* wurtzite MgTe (space group P63mc), neutral O interstitial, 36-atom cell: GGA-PBEsol largest host-atom relaxation distance 0.924 angstrom
* rock-salt ZrN (space group Fm-3m), neutral N interstitial, 32-atom cell: r2SCAN meta-GGA largest host-atom relaxation distance 0.328 angstrom
* AlB2-type niobium diboride, neutral point defect N_i, supercell of 24 atoms: GGA-PBEsol largest host-atom relaxation distance 0.305 angstrom
* HCrO2 (space group No. 6), neutral point defect H_i, supercell of 32 atoms: GGA-PBEsol largest host-atom relaxation distance 0.516 angstrom
* HfSnO4 (space group Cmmm), neutral Li interstitial, 24-atom cell: GGA-PBE largest host-atom relaxation distance 0.131 angstrom
* beta-molybdenum disilicide (space group No. 180), neutral point defect Li_i, supercell of 27 atoms: r2SCAN meta-GGA largest host-atom relaxation distance 0.291 angstrom
* D022 VNi3, neutral point defect H_i, supercell of 36 atoms: GGA-PBE largest host-atom relaxation distance 0.070 angstrom
* InGaNAs (space group No. 156), neutral point defect Cu_i, supercell of 36 atoms: r2SCAN meta-GGA largest host-atom relaxation distance 0.142 angstrom
* galena (lead sulfide), neutral point defect S_i, supercell of 32 atoms: GGA-PBE largest host-atom relaxation distance 0.987 angstrom
* ordered InGa0.5Al0.5O3 (space group No. 146), neutral point defect Li_i, supercell of 40 atoms: GGA-PBE largest host-atom relaxation distance 0.355 angstrom
* KO4I (space group No. 88), neutral point defect Cu_i, supercell of 24 atoms: GGA-PBE largest host-atom relaxation distance 1.288 angstrom
* θ-CuGa2, neutral point defect Ga_i, supercell of 24 atoms: GGA-PBEsol largest host-atom relaxation distance 0.204 angstrom
* tetragonal lanthanum oxyfluoride (space group No. 129), neutral point defect La_i, supercell of 24 atoms: GGA-PBEsol largest host-atom relaxation distance 0.279 angstrom
* Y2ScInN4 (space group R3m), neutral In interstitial, 32-atom cell: GGA-PBEsol largest host-atom relaxation distance 1.438 angstrom
* EuSn3 (space group No. 123), neutral point defect Eu_i, supercell of 32 atoms: GGA-PBEsol largest host-atom relaxation distance 0.558 angstrom
* NaLaNi4Si2 (space group No. 187), neutral point defect La_i, supercell of 32 atoms: r2SCAN meta-GGA largest host-atom relaxation distance 3.895 angstrom
* GaAlO3 (space group No. 148), neutral point defect Al_i, supercell of 40 atoms: GGA-PBEsol largest host-atom relaxation distance 0.656 angstrom
* LaAgO2 (space group P63/mmc), neutral O vacancy, 32-atom cell: GGA-PBE largest host-atom relaxation distance 0.395 angstrom
* ordered Ge0.5Si2.5N4 (space group No. 6), neutral point defect Kr_i, supercell of 28 atoms: r2SCAN meta-GGA largest host-atom relaxation distance 0.219 angstrom
* heptascandium decachloride (space group No. 12), neutral point defect H_i, supercell of 51 atoms: GGA-PBEsol largest host-atom relaxation distance 0.064 angstrom
* copper gallium sulfide (space group No. 166), neutral point defect O_i, supercell of 28 atoms: r2SCAN meta-GGA largest host-atom relaxation distance 0.776 angstrom
* Mg3Sb2 (space group C2/m), neutral Sb interstitial, under -2% of biaxial strain in the (10-10) plane, 30-atom cell: GGA-PBEsol largest host-atom relaxation distance 0.171 angstrom
* ZB indium phosphide, neutral point defect P_i, supercell of 32 atoms: GGA-PBE largest host-atom relaxation distance 0.889 angstrom
* potassium hexafluoroplatinate(IV) (space group No. 147), neutral point defect F_i, supercell of 27 atoms: GGA-PBEsol largest host-atom relaxation distance 0.767 angstrom
* cobalt distannide (space group No. 140), neutral point defect Sn_i, supercell of 24 atoms: GGA-PBEsol largest host-atom relaxation distance 1.081 angstrom
* LaY3N4 (space group Cmmm), neutral Y interstitial, 32-atom cell: GGA-PBEsol largest host-atom relaxation distance 0.479 angstrom
* tetragonal thallium indium ditelluride (space group No. 140), neutral point defect Te_i, supercell of 32 atoms: r2SCAN meta-GGA largest host-atom relaxation distance 0.918 angstrom
* cubic gallium nitride, neutral point defect N_i, supercell of 32 atoms: GGA-PBEsol largest host-atom relaxation distance 0.649 angstrom
* Se (space group P3121), neutral H interstitial, 27-atom cell: GGA-PBEsol largest host-atom relaxation distance 0.327 angstrom
* Ga4P3N (space group P-43m), neutral P-on-Ga antisite, 32-atom cell: GGA-PBE largest host-atom relaxation distance 0.461 angstrom
* TiSn3S8 (space group No. 166), neutral point defect Sn_i, supercell of 24 atoms: GGA-PBEsol largest host-atom relaxation distance 0.303 angstrom
* Li6AgZn (space group No. 166), neutral point defect Li_i, supercell of 32 atoms: GGA-PBEsol largest host-atom relaxation distance 1.426 angstrom